Calculated properties

isolated slab with 4 metal-atom layers built from bulk ferroelectric Pca21 HfO2 in the (001) orientation, 2 × (2 F in place of one O) on each side of the 26 Å² cell, polar c-axis, sides named by the as-cut polarization direction by PBEsol on r²SCAN+rVV10 geometries (remark: not checked against measurements) → energy of the parent bulk crystal relative to the bulk monoclinic (P21/c) phase 60.0 meV per cation
Si, complex formed by a substitutional As impurity and a C interstitial defect, N↑ − N↓ equivalent to 0 μB at q = +1 and 1 μB at q = 0, higher-lying local minimum at q = 0 by r²SCAN (remark: this method missed its lab check) → E(0/1+) - E_VBM 0.46 eV, E_CBM - E(0/1+) 0.32 eV
hcp Co (space group P63/mmc), S on Co's site by PBEsol (remark: the same calculation in RPBE missed its lab check) → defect relaxation volume 0.5 Å3, slope of the defect formation energy versus biaxial strain in the (001) plane (tensile positive) -15 meV/%, strain derivative of the defect formation energy under uniaxial tension along [100] -5 meV/%
gas-phase reaction ZnCl(OAc) → ZnCl + OAc by ωB97M(2)//PBE0-D3(BJ) (remark: not checked against measurements) → bond dissociation enthalpy at 298 K 431.0 kJ mol⁻¹
adsorbate-free Ru(0001), C atom (in C2H6FSi; bonded to 3 H and Si; one of 2 alike) of reacted SiMe3F (split into C2H6FSi (on Ru) and CH3 (on Ru)), adsorbate coverage of 0.99 per nm² by r²SCAN ΔSCF on r²SCAN+rVV10 geometries (remark: its lab check passed, but had no case like this; other products may be lower) → BE(C 1s) relative to the Fermi edge with single-line experimental calibration 283.73 eV
product complex of the gas-phase silylation RhCp(CO)2 + SiH4 → Rh(SiH3)(CO)2 + CpH, spin singlet by PW6B95-D3(BJ)//ωB97X-D3(BJ) (remark: not checked against measurements) → enthalpy change from the free reactants at 298 K 32.9 kJ mol⁻¹
one Pt atom on free-standing monolayer 1H-MoSe2 with one Se vacancy in the upper face, at the transition state for passing through by r²SCAN+rVV10 → height above the mid-plane of the sheet 0.42 angstrom, Pt Bader charge -0.46 e, Hirshfeld atomic spin moment, Pt 0.03 Bohr magnetons, total spin moment M_tot 0 Bohr magnetons, distance of closest approach between Pt and Mo atoms 2.36 angstrom, distance of closest approach between Pt and Se atoms 2.43 angstrom
low-density amorphous InGaZnO4 (5.24 g/cm³), O atom (of a hydroxyl; neighbours Zn at 1.96 Å (which has 4 O), In at 2.13 Å (5 O); H at 0.966 Å; 0.97 Å from the defect) at interstitial H (charge +1; as a hydroxyl; nearest metals Zn at 2.5 Å, In at 2.7 Å, Ga at 3.2 Å, Ga at 3.4 Å and Zn at 3.5 Å) by r²SCAN (remark: not checked against measurements; a learned potential made the glass; without the cell's charged background, about 0.2 eV higher per unit of positive charge; with the core hole its sign may differ) → initial-state contribution to the O 1s binding energy shift from the average over O atoms in the defect-free film 0.78 eV, defect-induced initial-state shift in the O 1s binding energy of the same atom 1.23 eV
adsorbate-free Ir(111), Cl atom (in Cl3Si; bonded to Si; one of 2 alike) of reacted SiCl4 (split into Cl3Si (on Ir) and Cl (on Ir)), adsorbate coverage of 0.98 per nm² by RPBE ΔSCF on r²SCAN+rVV10 geometries (remark: its lab check passed, but had no case like this; other products may be lower) → BE(Cl 2p3/2) relative to the Fermi edge with single-line experimental calibration 198.90 eV
elementary step CCCC* → CCC* + C* on Al-terminated θ-phase CuAl2(001) by harmonic transition-state theory on r²SCAN+rVV10//rev-vdW-DF2 (remark: the same calculation in rev-vdW-DF2 missed its lab check on barriers; a much lower path may exist) → log10 of the forward rate coefficient in s⁻¹ at 200 °C -2.4, log10 of the forward rate coefficient in s⁻¹ at 300 °C 0.3, log10 of the forward rate coefficient in s⁻¹ at 400 °C 2.2
substrate-free Hf0.5Zr0.5O2 film 8 cation layers thick, cut parallel to the (112) plane of the tetragonal P42/nmc crystal, hkl for a 3.6 × 3.6 × 5.2 Å cell, Hf/Zr planes alternating, 2 × (O → 2 F) per face per 37 Å² by LDA on r²SCAN+rVV10 geometries (remark: not checked against measurements) → surface energy (mean of both faces, relative to the crystal and free HF and H2O at 0 K) -0.48 J m-2, formation energy relative to bulk monoclinic P21/c and gas-phase HF and H2O at 0 K -52.5 meV per cation, energy of the parent bulk crystal relative to the bulk monoclinic (P21/c) phase 84.7 meV per cation, size of the vacuum-level shift from one face to the other 0.01 eV
amorphous GeS2 with one added Cu atom, most stable site in each amorphous cell, cell-averaged by PBEsol on r²SCAN geometries (remark: not checked against measurements; a learned potential made the glass; the guest binds to a flaw of the glass in some cells; a charge between them is left out, as it didn't stay on the guest) → E(1−/1+) - E_VBM 0.62 eV
cubic diamond (C), substitutional Cl impurity, charge 0, spin 3/2, about C2v symmetry, nucleus: C with 4 C at 1.54 to 1.56 Å, 2.55 Å from the atom with the most spin, mean of 4 alike by HSE06 (remark: the ground state is unsure) → ¹³C Fermi contact term a 8.87 MHz, dipolar ¹³C hyperfine coupling constant T (A∥ = a_iso + 2T) 0.48 MHz, spin density integrated over the atom's Voronoi cell 0.015 electrons, PAW-sphere s spin population of the atom 0.004 electrons, PAW-sphere p spin population of the atom 0.007 electrons
amorphous In-Ga-Zn oxide (In:Ga:Zn = 1:3:6), O atom (bonded to 1 Ga and 3 Zn; 3.58 Å from the defect) at an O vacancy holding two H (charge +2; as one H on metal and a hydroxyl; the missing O was bonded to 1 In, 1 Ga and 2 Zn; nearest metals Ga at 1.9 Å, Zn at 2.0 Å, Zn at 2.2 Å, In at 3.1 Å and Ga at 3.5 Å) by r²SCAN (remark: not checked against measurements; a learned potential made the glass; without the cell's charged background, about 0.2 eV higher per unit of positive charge; with the core hole its sign may differ) → initial-state contribution to the O 1s binding energy shift from the average over O atoms in the defect-free film 0.80 eV, defect-induced initial-state shift in the O 1s binding energy of the same atom 0.25 eV
a-HfO2/a-InGa3Zn2O8 interface with a nearby oxygen vacancy, mixed Ga/In coordination (2 Ga, 1 In), 2.5 Å inside a-InGa3Zn2O8 from interface 1 by HSE06 (remark: one site in one model; a metastable level; the glass itself may hold the carrier; not converged with the cell's size; this method missed its lab check; includes rebonding) → vertical charge transition level above the VBM of amorphous InGa3Zn2O8 (charge 0 → +1) 0.92 eV, lattice relaxation energy following the vertical 0 → +1 transition 1.40 eV, offset ΔQ of the potential energy minima in the configuration coordinate diagram, +1/0 19.5 amu^½ Å
tetragonal P42/nmc HfO2 with Mg substituting 3.12% of the cation sites and charge-compensating vacancies on 1.56% of the O sites, relaxed lattice parameters and positions (zero stress), one Hf31MgO63 SQS, no configurational averaging by HSE06 (remark: the same calculation in r2SCAN+rVV10 missed its lab check; the tetragonal cell is distorted, and is tetragonal only on average; the cell is held, and may deform if free; linear only in small fields) → mean static relative permittivity at constant strain 53.3, smallest principal component of the clamped static dielectric tensor 19.2, intermediate principal clamped static permittivity ε^S 52.8, highest principal static relative permittivity at constant strain 88.0